Relaxed structures from a DFT study of SiCl2 adsorbed on Si-terminated Mo3Si(110) precovered with 4.4 Cl per nm²

They can include metastable forms and reference structures, such as a clean host or a free molecule. Learned potentials proposed many of the starting structures, and made any amorphous part.

A slab (Cl8Mo48Si25), relaxed in rev-vdW-DF2 with the first 32 atoms held:
81
Lattice="11.9807 0 0 -3.9936 11.2955 0 0 0 22.5" pbc="T T F"
Si 5.99 0 6
Si 9.984 1.412 6
Si 1.997 2.824 6
Si 5.99 4.236 6
Si -1.997 5.648 6
Si 1.997 7.06 6
Si 5.99 8.472 6
Si -1.997 9.884 6
Mo 0.499 0.706 6.865
Mo 3.494 0.706 6.865
Mo -0.499 3.53 6.865
Mo 8.486 3.53 6.865
Mo 4.493 6.354 6.865
Mo 7.488 6.354 6.865
Mo 0.499 9.178 6.865
Mo 3.494 9.178 6.865
Mo 7.987 0.706 7.729
Mo 5.99 2.118 7.729
Mo 3.994 3.53 7.729
Mo 1.997 4.942 7.729
Mo 0 6.354 7.729
Mo -1.997 7.766 7.729
Mo 7.987 9.178 7.729
Mo 5.99 10.589 7.729
Mo 1.498 2.118 8.594
Mo 10.483 2.118 8.594
Mo 6.489 4.942 8.594
Mo 9.485 4.942 8.594
Mo 2.496 7.766 8.594
Mo 5.491 7.766 8.594
Mo -1.498 10.589 8.594
Mo 1.498 10.589 8.594
Si 4.004 1.415 9.424
Si 7.978 2.814 9.431
Si 0.002 4.241 9.443
Si 3.989 5.648 9.439
Si 7.986 7.062 9.442
Si 0.001 8.466 9.444
Si 3.995 9.885 9.436
Si 7.977 11.291 9.425
Mo 9.432 0.614 10.329
Mo 5.448 3.447 10.328
Mo 2.545 3.625 10.334
Mo 1.454 6.272 10.339
Mo -1.459 6.44 10.333
Mo -2.546 9.084 10.331
Mo 6.529 9.276 10.337
Mo 6.543 0.787 10.364
Mo 1.993 0.708 11.07
Mo -0.004 2.112 11.126
Mo 9.967 3.517 11.108
Mo 5.99 6.348 11.088
Mo 2.019 9.187 11.116
Mo -0.014 10.586 11.121
Mo 7.98 4.931 11.166
Mo 4 7.768 11.163
Mo 4.389 1.961 12.056
Mo 0.407 4.758 12.108
Mo 3.581 5.131 12.118
Mo 8.408 7.581 12.116
Mo -0.416 7.944 12.108
Mo 7.586 10.79 12.094
Mo 7.601 2.252 12.228
Mo 4.446 10.457 12.215
Si 9.958 1.387 12.681
Si 1.977 2.862 12.689
Si 6.004 4.192 12.71
Si -1.984 5.687 12.707
Si 1.988 7.027 12.711
Si 6.004 8.483 12.679
Si -1.992 9.848 12.691
Si 1.955 11.274 12.696
Si 7.187 1.119 14.362
Cl 3.182 2.066 14.387
Cl -0.815 4.879 14.435
Cl 4.812 4.954 14.424
Cl 0.815 7.823 14.438
Cl 7.159 7.755 14.433
Cl -3.19 10.643 14.407
Cl 4.406 10.627 14.849
Cl 6.351 1.597 16.195

A slab (Cl8Mo48Si25), relaxed in rev-vdW-DF2 with the first 32 atoms held:
81
Lattice="11.9807 0 0 -3.9936 11.2955 0 0 0 22.5" pbc="T T F"
Si 5.99 0 6
Si 9.984 1.412 6
Si 1.997 2.824 6
Si 5.99 4.236 6
Si -1.997 5.648 6
Si 1.997 7.06 6
Si 5.99 8.472 6
Si -1.997 9.884 6
Mo 0.499 0.706 6.865
Mo 3.494 0.706 6.865
Mo -0.499 3.53 6.865
Mo 8.486 3.53 6.865
Mo 4.493 6.354 6.865
Mo 7.488 6.354 6.865
Mo 0.499 9.178 6.865
Mo 3.494 9.178 6.865
Mo 7.987 0.706 7.729
Mo 5.99 2.118 7.729
Mo 3.994 3.53 7.729
Mo 1.997 4.942 7.729
Mo 0 6.354 7.729
Mo -1.997 7.766 7.729
Mo 7.987 9.178 7.729
Mo 5.99 10.589 7.729
Mo 1.498 2.118 8.594
Mo 10.483 2.118 8.594
Mo 6.489 4.942 8.594
Mo 9.485 4.942 8.594
Mo 2.496 7.766 8.594
Mo 5.491 7.766 8.594
Mo -1.498 10.589 8.594
Mo 1.498 10.589 8.594
Si 7.978 2.818 9.424
Si -0.002 4.235 9.434
Si 3.996 5.653 9.44
Si 7.991 7.056 9.448
Si -0.003 8.478 9.429
Si 4.002 9.89 9.429
Si 4.01 1.43 9.461
Si 7.982 11.284 9.455
Mo 9.447 0.62 10.324
Mo 6.532 0.792 10.328
Mo 2.531 3.609 10.316
Mo 1.428 6.271 10.317
Mo -1.438 6.448 10.323
Mo -2.534 9.094 10.333
Mo 6.533 9.243 10.349
Mo 5.46 3.47 10.37
Mo 1.997 0.709 11.106
Mo 9.993 3.516 11.078
Mo 8.009 4.932 11.115
Mo 3.958 7.775 11.113
Mo 1.984 9.189 11.08
Mo 0.006 2.12 11.163
Mo 5.989 6.365 11.151
Mo -0.007 10.592 11.162
Mo 7.595 2.279 12.078
Mo 0.445 4.773 12.11
Mo 3.519 5.038 12.053
Mo 8.445 7.621 12.117
Mo -0.412 7.954 12.111
Mo 4.391 10.444 12.075
Mo 4.405 1.971 12.152
Mo 7.579 10.748 12.151
Si -1.982 5.645 12.647
Si 5.981 0.053 12.702
Si 9.983 1.365 12.705
Si 2.024 2.862 12.735
Si 1.998 7.029 12.674
Si 6.013 8.61 12.712
Si -2.024 9.842 12.732
Si 5.964 4.119 12.777
Si 6.006 6.343 13.697
Cl 8.813 2.18 14.423
Cl -0.821 4.931 14.403
Cl 0.803 7.809 14.407
Cl 3.167 10.543 14.409
Cl 3.18 2.119 14.509
Cl -3.215 10.576 14.5
Cl 7.819 6.776 14.791
Cl 4.501 6.346 15.161

A slab (Cl8Mo48Si25), relaxed in rev-vdW-DF2 with the first 32 atoms held:
81
Lattice="11.9807 0 0 -3.9936 11.2955 0 0 0 22.5" pbc="T T F"
Si 5.99 0 6
Si 9.984 1.412 6
Si 1.997 2.824 6
Si 5.99 4.236 6
Si -1.997 5.648 6
Si 1.997 7.06 6
Si 5.99 8.472 6
Si -1.997 9.884 6
Mo 0.499 0.706 6.865
Mo 3.494 0.706 6.865
Mo -0.499 3.53 6.865
Mo 8.486 3.53 6.865
Mo 4.493 6.354 6.865
Mo 7.488 6.354 6.865
Mo 0.499 9.178 6.865
Mo 3.494 9.178 6.865
Mo 7.987 0.706 7.729
Mo 5.99 2.118 7.729
Mo 3.994 3.53 7.729
Mo 1.997 4.942 7.729
Mo 0 6.354 7.729
Mo -1.997 7.766 7.729
Mo 7.987 9.178 7.729
Mo 5.99 10.589 7.729
Mo 1.498 2.118 8.594
Mo 10.483 2.118 8.594
Mo 6.489 4.942 8.594
Mo 9.485 4.942 8.594
Mo 2.496 7.766 8.594
Mo 5.491 7.766 8.594
Mo -1.498 10.589 8.594
Mo 1.498 10.589 8.594
Si 3.996 1.419 9.44
Si 7.983 2.823 9.429
Si 0.015 4.235 9.425
Si 3.99 5.642 9.429
Si 7.988 7.071 9.434
Si 0 8.472 9.45
Si 3.993 9.884 9.444
Si 7.987 11.284 9.438
Mo 9.432 0.614 10.334
Mo 6.527 0.787 10.329
Mo 2.564 3.616 10.349
Mo 1.446 6.264 10.332
Mo -1.443 6.44 10.32
Mo -2.532 9.092 10.338
Mo 6.531 9.258 10.338
Mo 5.442 3.443 10.358
Mo 2.01 0.71 11.126
Mo -0.004 2.107 11.097
Mo 10 3.534 11.092
Mo 8.014 4.958 11.103
Mo 5.974 6.347 11.104
Mo 1.989 9.172 11.101
Mo 3.984 7.763 11.163
Mo 0.005 10.595 11.18
Mo 7.598 2.266 12.045
Mo 0.358 4.781 12.067
Mo 8.397 7.586 12.084
Mo 4.404 10.406 12.118
Mo 7.576 10.767 12.108
Mo 4.378 2.001 12.249
Mo 3.585 5.112 12.179
Mo -0.431 7.912 12.156
Si 5.974 0.047 12.714
Si 10.008 1.37 12.693
Si 2.013 2.781 12.694
Si 6.068 4.26 12.678
Si -1.944 5.711 12.688
Si 1.963 7.034 12.687
Si 5.991 8.512 12.709
Si -2.007 9.823 12.717
Cl 8.829 2.194 14.393
Si 4.837 3.153 14.358
Cl 0.818 3.563 14.396
Cl 7.157 7.691 14.425
Cl -3.177 10.644 14.437
Cl 3.17 10.589 14.429
Cl 0.827 7.661 14.502
Cl 3.7 5.013 14.778
Cl 5.615 2.663 16.21

A slab (Cl8Mo48Si25), relaxed in rev-vdW-DF2 with the first 32 atoms held:
81
Lattice="11.9807 0 0 -3.9936 11.2955 0 0 0 22.5" pbc="T T F"
Si 5.99 0 6
Si 9.984 1.412 6
Si 1.997 2.824 6
Si 5.99 4.236 6
Si -1.997 5.648 6
Si 1.997 7.06 6
Si 5.99 8.472 6
Si -1.997 9.884 6
Mo 0.499 0.706 6.865
Mo 3.494 0.706 6.865
Mo -0.499 3.53 6.865
Mo 8.486 3.53 6.865
Mo 4.493 6.354 6.865
Mo 7.488 6.354 6.865
Mo 0.499 9.178 6.865
Mo 3.494 9.178 6.865
Mo 7.987 0.706 7.729
Mo 5.99 2.118 7.729
Mo 3.994 3.53 7.729
Mo 1.997 4.942 7.729
Mo 0 6.354 7.729
Mo -1.997 7.766 7.729
Mo 7.987 9.178 7.729
Mo 5.99 10.589 7.729
Mo 1.498 2.118 8.594
Mo 10.483 2.118 8.594
Mo 6.489 4.942 8.594
Mo 9.485 4.942 8.594
Mo 2.496 7.766 8.594
Mo 5.491 7.766 8.594
Mo -1.498 10.589 8.594
Mo 1.498 10.589 8.594
Si 11.972 0.003 9.432
Si 4.004 1.426 9.421
Si 7.987 2.822 9.429
Si 0.01 4.241 9.426
Si 3.991 5.646 9.434
Si 7.982 7.067 9.446
Si 4.005 9.887 9.434
Si 0.012 8.471 9.45
Mo 6.543 0.783 10.306
Mo 2.548 3.625 10.326
Mo 1.466 6.262 10.336
Mo -1.444 6.446 10.329
Mo -2.533 9.089 10.328
Mo 9.417 0.601 10.37
Mo 5.437 3.446 10.361
Mo 6.531 9.273 10.35
Mo 2.02 0.723 11.097
Mo 0.008 2.129 11.122
Mo 9.987 3.531 11.074
Mo 8.004 4.94 11.125
Mo 5.969 6.329 11.104
Mo 2.016 9.213 11.123
Mo 0.018 10.617 11.142
Mo 3.991 7.772 11.164
Mo 7.574 2.248 12.08
Mo 0.405 4.752 12.094
Mo 8.425 7.585 12.096
Mo -0.414 7.955 12.106
Mo 7.613 10.805 12.088
Mo 4.365 1.996 12.22
Mo 3.544 5.075 12.215
Mo 4.338 10.347 12.263
Si 6.014 0.098 12.68
Si 10.02 1.403 12.684
Si 2.018 2.858 12.678
Si 6.031 4.249 12.688
Si -1.991 5.685 12.697
Si 1.988 7.044 12.681
Si 5.999 8.428 12.665
Si -1.985 9.854 12.695
Cl 8.814 2.16 14.382
Si 4.781 3.116 14.362
Cl -0.779 4.905 14.413
Cl 0.87 7.812 14.427
Cl 7.121 7.773 14.415
Cl -3.189 10.652 14.409
Cl 4.356 10.174 14.646
Cl 3.588 4.911 14.847
Cl 5.627 2.64 16.187

A slab (Cl6Mo48Si24), relaxed in rev-vdW-DF2 with the first 32 atoms held:
78
Lattice="11.9807 0 0 -3.9936 11.2955 0 0 0 22.5" pbc="T T F"
Si 5.99 0 6
Si 9.984 1.412 6
Si 1.997 2.824 6
Si 5.99 4.236 6
Si -1.997 5.648 6
Si 1.997 7.06 6
Si 5.99 8.472 6
Si -1.997 9.884 6
Mo 0.499 0.706 6.865
Mo 3.494 0.706 6.865
Mo -0.499 3.53 6.865
Mo 8.486 3.53 6.865
Mo 4.493 6.354 6.865
Mo 7.488 6.354 6.865
Mo 0.499 9.178 6.865
Mo 3.494 9.178 6.865
Mo 7.987 0.706 7.729
Mo 5.99 2.118 7.729
Mo 3.994 3.53 7.729
Mo 1.997 4.942 7.729
Mo 0 6.354 7.729
Mo -1.997 7.766 7.729
Mo 7.987 9.178 7.729
Mo 5.99 10.589 7.729
Mo 1.498 2.118 8.594
Mo 10.483 2.118 8.594
Mo 6.489 4.942 8.594
Mo 9.485 4.942 8.594
Mo 2.496 7.766 8.594
Mo 5.491 7.766 8.594
Mo -1.498 10.589 8.594
Mo 1.498 10.589 8.594
Si 3.995 1.396 9.441
Si 7.995 2.821 9.434
Si 0.006 4.243 9.428
Si 3.99 5.658 9.429
Si 7.986 7.064 9.445
Si -0.006 8.48 9.448
Si 3.998 9.88 9.444
Si -3.988 11.29 9.449
Mo 9.438 0.613 10.345
Mo 6.554 0.781 10.33
Mo 5.449 3.427 10.308
Mo 2.549 3.612 10.311
Mo 1.417 6.289 10.323
Mo -1.455 6.445 10.322
Mo -2.533 9.094 10.344
Mo 6.534 9.263 10.338
Mo 2.02 0.734 11.14
Mo 0.01 2.121 11.113
Mo 9.998 3.538 11.103
Mo 7.983 4.933 11.143
Mo 5.975 6.334 11.113
Mo 1.989 9.169 11.103
Mo 3.985 7.76 11.165
Mo 0.012 10.601 11.183
Mo 3.555 5.025 12.042
Mo 4.459 2.072 12.139
Mo 7.562 2.276 12.081
Mo 0.386 4.803 12.068
Mo 8.404 7.586 12.089
Mo 4.403 10.395 12.123
Mo 7.576 10.768 12.113
Mo -0.421 7.92 12.156
Si 5.995 0.06 12.708
Si 10.021 1.385 12.695
Si 2.066 2.857 12.724
Si 5.931 4.185 12.689
Si -1.94 5.707 12.69
Si 1.988 6.99 12.709
Si 6.002 8.514 12.711
Si -2 9.834 12.721
Cl 8.845 2.174 14.405
Cl 7.164 7.69 14.428
Cl 3.198 10.544 14.425
Cl -3.176 10.645 14.441
Cl 0.877 3.619 14.456
Cl 0.794 7.709 14.478
